Calculations on a free-standing (010) slab of monoclinic (P21/c) HfO$_{2}$ with 6 cation layers (-3% equibiaxial strain, adsorbate-free) with LDA on r2SCAN+rVV10 geometries (remark: not checked against measurements) yield a surface energy per unit area (mean of both faces, relative to the equally strained crystal) of 1.7 J m⁻², a formation energy from unstrained monoclinic (P21/c) bulk of 470.9 meV per cation, a parent-crystal energy at the film's strain, referenced to the bulk monoclinic P21/c phase at zero strain of 25.3 meV per cation and a magnitude of the vacuum-level offset between the two faces of 0.00 eV.